Calculated properties

We ran revPBE on TaC2 (P6/mmm) (on the lattice of TaB2) and found that its (ρλ)_ab is 4.226 10⁻¹⁶ Ω m² and its c-axis resistivity–mean free path product is 4.682 10⁻¹⁶ Ω m².

When α-zirconium (P63/mmc) (at 6 GPa) is calculated with PBE, the (ρλ)_ab is 13.04 10⁻¹⁶ Ω m² and the c-axis resistivity–mean free path product is 8.321 10⁻¹⁶ Ω m².

When hexagonal vanadium diboride (at 5 GPa) is calculated with LDA, the (ρλ)_ab is 7.417 10⁻¹⁶ Ω m² and the c-axis resistivity–mean free path product is 6.194 10⁻¹⁶ Ω m².

We ran r2SCAN on fcc Ir (Fm-3m) (+3.6% uniaxial strain along [001]) and found that its (ρλ)_ab is 3.913 10⁻¹⁶ Ω m², its c-axis resistivity–mean free path product is 3.544 10⁻¹⁶ Ω m², its strain-induced change in total energy is 27.58 meV/atom and its applied uniaxial stress (σ > 0 for tension) is 17.01 GPa.

We ran r2SCAN on AlB2-type yttrium diboride (at 12 GPa) and found that its (ρλ)_ab is 10.46 10⁻¹⁶ Ω m² and its c-axis resistivity–mean free path product is 14.79 10⁻¹⁶ Ω m².

We ran PBE on tin antimonide (I4mm) and found that its (ρλ)_ab is 9.802 10⁻¹⁶ Ω m² and its c-axis resistivity–mean free path product is 61.44 10⁻¹⁶ Ω m².

We ran PBE on ε-zirconium dihydride (I4/mmm) (at 8 GPa) and found that its (ρλ)_ab is 19.84 10⁻¹⁶ Ω m² and its c-axis resistivity–mean free path product is 18.49 10⁻¹⁶ Ω m².

We ran r2SCAN on TiWRuCu (P4mm) and found that its (ρλ)_ab is 13.04 10⁻¹⁶ Ω m² and its c-axis resistivity–mean free path product is 46.64 10⁻¹⁶ Ω m².